* cubic titanium carbide (TiC) in Fm-3m, (110) face, step-cut slab, t = 15.3 Å, 2D cell 4.33 × 6.12 Å, C atom nearest the vacuum: r2SCAN meta-GGA Bader charge -1.66 e, shortest C-Ti distance 2.048 Å